- otherwise clean AlN(10-10) surface, reaction GaCl3(g) + NH2* → NH(GaCl2)* + HCl(g) (exchange with a surface group; the two bonds swap partners) at a surface Al atom, neighbouring N site occupied by H, cell area 1.23 nm²: r2SCAN+rVV10 (remark: the reference surface relaxed to a lower form; the surface rearranged as it relaxed) length of the new Ga-N bond in the product 1.96 Å